With B2GP-PLYP-D3(BJ)//ωB97X-D3(BJ), we obtain for the gas-phase dissociative ionization e⁻ + LaCl2(SH) → LaCl2 + SH⁺ + 2 e⁻ (remark: not checked against measurements) a thermochemical threshold energy at 0 K of 14.23 eV.
Calculations on ordered Sn-for-Si substitution (1 per 16 Si sites) in elemental silicon (Fd-3m, cubic) (neutral Si15Sn supercell, space group F-43m, (111)[11-2] shear, all other stress components relaxed) with DFT (r2SCAN) yield a volume change (at 40.2% shear strain) of -6.2 % and a volume change (at 42% shear strain) of -6.9 %.
Calculations on the reaction Si-O + CH3OH → Si-OCH3 + H-O of one molecule with one Si-O bond in OSG (SiCOH) with two methyl groups per three Si atoms (modeled as Si27C18O45H54) (single reaction site picked for a low TS: breaking bond 1.63 Å, first shell of attacked Si 4 O, first shell of leaving O 2 Si, angle at leaving atom 134°) with PBE0-D3(BJ) on r2SCAN+rVV10 geometries (remark: the same calculation in r2SCAN+rVV10 missed its lab check on reaction energies; the glass is a bond-switching model) yield a reaction energy (from the free gas and the empty glass, negative if favourable) of -0.44 eV.
With optB86b-vdW on r2SCAN geometries, we obtain for Ru migration by the vacancy mechanism in NiAl (Pm-3m) (on Ni's site, paired with a vacancy of Ni) (remark: not checked against measurements; activation energies built on it missed their lab check) a migration barrier (in all three dimensions) of 3.30 eV and a top of the highest hop in which the guest moves (above the lowest guest-vacancy pair) of 3.30 eV.
With DFT (r2SCAN), we obtain for a defect pair of a substitutional Cu impurity at the Ga site and a substitutional O impurity at the As site in zinc-blende gallium monoarsenide (lowest-energy structure taken separately for each charge) a relaxation volume (charge -1, Fermi level at the valence band top) of -20.7 Å³, a relaxation volume (charge -1, Fermi level at the conduction band bottom) of -38.5 Å³, a slope of the formation energy with tensile biaxial strain in the (001) plane (charge -1, Fermi level at the valence band top) of 107 meV/%, a slope of the formation energy with tensile strain under uniaxial stress along [110] (charge -1, Fermi level at the valence band top, minimum over orientations) of 29 meV/% and a slope of the formation energy with tensile strain under uniaxial stress along [110] (charge -1, Fermi level at the valence band top, maximum over orientations) of 76 meV/%.
Calculations on AlH(hfac) adsorbed on the Ru(0001) surface (hfac: hexafluoroacetylacetonate) with optB88-vdW//rev-vdW-DF2 (remark: the same calculation in rev-vdW-DF2 missed its lab check) yield a formation energy (against Al(s), H2O(g), CH4(g), HF(g) and H2(g)) of 5.02 eV.
With DFT (r2SCAN), we obtain for the rough fcc Cu(111) surface with 0.75 monolayer of self-adatoms randomly distributed over lattice sites (averaged over 2 configurations, surface cell area 89 Å²) (remark: not checked against measurements) a fraction of reflected electrons that keep their in-plane wavevector of 0.48 and a fraction of electrons reflected into another band of 0.00.
Calculations on thiospinel CuIr2S4 (Fd-3m, cubic) (structure optimized with r2SCAN) with HSE06 + Boltzmann transport with a constant relaxation time (remark: the same calculation in r2SCAN missed its lab check on Hall coefficients for a constant mean free path; the mean Hall coefficient's sign depends on the scattering that is assumed) yield an ordinary weak-field Hall coefficient at 295 K (negative if electron-like) of -1.14 ×10⁻¹⁰ m³/C.
With B2GP-PLYP-D3(BJ)//ωB97X-D3(BJ), we obtain for the gas-phase dissociative ionization e⁻ + GeH3(NEtMe) → GeH2(NEtMe) + H⁺ + 2 e⁻ (remark: not checked against measurements) a thermochemical threshold energy at 0 K of 16.86 eV.
Calculations on the electron-induced dipolar dissociation of gaseous PBr2 into Br⁻ and PBr⁺ with PBE0-D3(BJ)//ωB97X-D3(BJ) (remark: not checked against measurements) yield a thermochemical threshold energy at 0 K of 8.55 eV.
With transition-state theory on optB88-vdW//r2SCAN+rVV10, we obtain for tricarbonyl(trimethylenemethane)ruthenium adsorbed on bare TiN(100) surface (in-plane cell area 1.16 nm², pressure of the gas 10 Pa) (remark: not checked against measurements) a log10 of the equilibrium fractional coverage by the intact molecule, ignoring reactions (250 °C) of -3.6.
With r2SCAN+rVV10, we obtain for CH4 adsorbed on amorphous InGaZnO4 with 6.9 OH per nm² (coverage 0.86 per nm², intact) (remark: one small patch, and a learned potential made the glass; the surface is metastable, as it has a lower form) a shortest nonbonded distance from adsorbate C to surface H of 2.35 Å and a largest change in C-H bond length on adsorption of 0.004 Å.
With RPBE//rev-vdW-DF2, we obtain for formation of cyclo[CCCH2CH2CHCCH2CH]* and H* from cyclo[CCCH2CH2CCHCH2CH2]* on the Ir(211) facet (remark: not checked against measurements) a reaction energy (each species adsorbed separately) of -0.15 eV.
With ωB97M-V with measured sublimation enthalpies and rev-vdW-DF2's formation energy of the solid, we obtain for the net deposition reaction TiF4 (g) + 4 SiH4 (g) -> TiSi2 (s) + 2 SiF2 (g) + 8 H2 (g) (remark: this method missed its lab check) a reaction enthalpy at 298 K of 0.48 eV.
Calculations on a defect pair of a substitutional Be impurity at the Si site and an interstitial O atom in 4H-carborundum (4H polytype, charge -2, Cs symmetry, local vibrational mode: the 2nd highest of 5, mostly of atoms other than the defect's O and Be) with HSE06 at r2SCAN's lattice yield a harmonic wavenumber of 1020 cm-1.
With ωB97M-V//ωB97X-D3(BJ), we obtain for gaseous MoF5(NH2) (name: amidopentafluoromolybdenum) a N 2p share of the orbital emptied by vertical ionization of 71 %, a F 2p share of the orbital emptied by vertical ionization of 16 %, a Mo 4d share of the orbital emptied by vertical ionization of 12 % and a root-mean-square radius of the orbital emptied by vertical ionization of 1.4 Å.
With optB88-vdW on rev-vdW-DF2 geometries, we obtain for an ordered monolayer of the carboxylic acid C3H6O2 (R-COOH → RCOO* + H*, R = ethyl, H* on a surface anion) on ZrO2(-111) (monoclinic, clean surface) (remark: not checked against measurements; a small difference, which magnifies errors) a reaction energy per added molecule (on going from 2.25 to 4.51 per nm², negative if favourable) of -1.7 eV.
Calculations on the product complex of the gas-phase oxygen transfer WO2Cl2 + CO → WOCl2 + CO2 (calculated as a singlet) with ωB97X-D3(BJ) yield an entropy at 298 K and 1 bar relative to the separated reactants of -146.3 J/(mol K), a W-C distance (additional bond between the two reactants) of 2.07 Å, a W-C Mayer bond order (additional bond between the two reactants) of 0.90 and a total Hirshfeld charge on the first reactant's atoms of 0.10 e.
With ωB97X-D3(BJ), we obtain for gaseous Zr(SH)4⁺ (doublet, cation of: tetrakis(sulfanyl)zirconium) a zero-point energy of 0.978 eV.
With LAK, we obtain for Ca4Pd4Si3 (C2/c, monoclinic) (r²SCAN geometry, b < c < a setting) a product ρλ of resistivity and mean free path (constant mean free path, from the conductivity's mean over directions) of 28.9 ×10⁻¹⁶ Ω m².
With transition-state theory on rev-vdW-DF2 on r2SCAN+rVV10 geometries, we obtain for one CO2 molecule in amorphous SiO2 with one OH group to six Si (modelled as Si36O75H6) (remark: not checked against measurements; the glass is a bond-switching model; may hold only below about 10^4 Pa; uncertain by an order of magnitude or more; a real film may be far more permeable; in some cells a lower path may be missing) a log10 of the permeability in mol/(m s Pa) (dilute gas, 25 °C, median over 5 cells) of -25.6.
Calculations on Ce-substituted Pca2₁ ZrO2, 6.25% of cation sites ((001) film, -1% epitaxial strain, one Zr30Ce2O64 SQS supercell) with DFT (r2SCAN) (remark: not checked against measurements) yield a mean static permittivity (at fixed strain) of 26.2, a static permittivity normal to the film (at fixed strain) of 29.0, a mean optical permittivity of 5.17, a static permittivity along the long axis a (at fixed strain) of 22.2, a static permittivity along b (at fixed strain) of 27.4 and a static permittivity along the polar axis c (at fixed strain) of 29.0.
With HISS, we obtain for a V_O+2H complex in a-InGaO (In:Ga = 1:2) (averaged across sites, E_F at the CBM, relative to half the O2 and half the H2 energies) (remark: a learned potential made the glass; not checked against measurements) a formation energy (charge +2) of 4.07 eV and a formation energy (charge 0) of 4.01 eV.
With ωB97M-V//ωB97X-D3(BJ), we obtain for gaseous GaEtCl2 (name: dichloro(ethyl)gallium) a vertical ionization energy of 10.61 eV.
With rev-vdW-DF2, we obtain for the reaction BC* → B* + C* on Al-terminated γ-TiAl(110) (remark: not checked against measurements) a reaction energy (each species adsorbed separately) of 0.54 eV.
With DD-PBE0, we obtain for amorphous indium gallium oxide (3:1 In:Ga) with one O replaced by F (O site, original bond lengths 1.82 Å (Ga), 2.23 Å (In), 2.24 Å (In)) (remark: a learned potential made the glass; not checked against measurements; one site in one model) a transition level below conduction band (+1/-1) of -1.17 eV.
With r2SCAN+rVV10, we obtain for Co adatom on free-standing 1H-WSe2 monolayer with a WSe_6 vacancy, one W removed with all six nearest Se (relaxed adsorption geometry) (remark: this method missed its lab check) a distance from the sheet's mid-plane of 0.00 Å.
With DFT (r2SCAN), we obtain for H_i near the interface of Si0.5Ge0.5 pseudomorphically grown on Si(001) (bonded to 2 Si (charge +1) or 1 Si (charge -1), 4.1 Å into Si from interface 1) (remark: one site in one model; the same calculation in HSE06 missed its lab check) an effective correlation energy U (charge 0) of -0.11 eV.
With r2SCAN with HSE06 band edges, we obtain for a substitutional Ti impurity at the Ca site in calcium difluoride (Fm-3m, cubic) (chemical potentials referenced to the elemental phases) (remark: not checked against measurements) a formation energy with Fermi level in mid gap of 1.98 eV and a most stable charge with Fermi level in mid gap of 1 e.
Calculations on the surface reaction SiHOC(CH3)(CHC(CH3)(O))_ads → acac_ads + SiH_ads on Mo(321) (acac: acetylacetonate) with RPBE//rev-vdW-DF2 (remark: not checked against measurements) yield a reaction energy (each species adsorbed separately) of -0.47 eV.
Calculations on the first transition state in the aqueous cleavage of the Si-C bond of Si(OH)F2-CH3 (a cluster model of a low-k organosilicate) by HF (3 further explicit waters, etchant at 1 mol/L, associative path; at this point: Si-F forms and 2 H transfers) with ωB97M-V/SMD//B3LYP-D4 yield a Si-C Wiberg bond order (bond to the leaving group) of 0.81, an intrinsic atomic orbital charge on the central Si of 1.91 e, an intrinsic atomic orbital charge on the leaving C of -0.93 e and a Si-F Wiberg bond order (forming bond) of 0.21.
Calculations on (B, Y)-codoped w-AlN with B on 8.33% and Y on 8.33% of cation sites (unstressed, disorder represented by a single Al40B4Y4N48 quasirandom cell) with r2SCAN+rVV10 (remark: this method missed its lab check) yield an electromechanical coupling kt² of 8.7 %.